We ran GGA-PBEsol on PtCo$_8$Nb$_3$ [P3m1, no. 156] (pressure: 3 GPa) and found that its average volume per atom is 11.9 Å3/atom. When Sc$_2$GeTe$_4$ [Fd$\bar{3}$m, no. 227] is calculated with HSE, the average volume per atom is 32.4 Å3/atom. We ran r²SCAN on Tl$_4$Ag$_4$S$_6$TeSe [P1, no. 1] (uniaxial strain ∥ [001]: +2.4%) and found that its average volume per atom is 27.3 Å3/atom. When ZrCuLa$_3$S$_7$ [P6$_3$, no. 173] is calculated with HSE, the average volume per atom is 24.0 Å3/atom. When VAl$_3$C$_2$P$_2$ [P$\bar{3}$m1, no. 164] is calculated with r²SCAN, the average volume per atom is 11.9 Å3/atom. When CaAgCl6 [R-3m] is calculated with SevenNet-0 (machine-learned potential), the average volume per atom is 29.4 Å3/atom. When Al$_3$Zn$_3$Zr$_2$ [Pmmm, no. 47] (-1.5% (100) biaxial strain) is calculated with GGA-PBEsol, the average volume per atom is 16.0 Å3/atom. We ran r²SCAN on CrScO$_4$ [I4$_1$/amd, no. 141] (spin polarisation off) and found that its average volume per atom is 11.7 Å3/atom.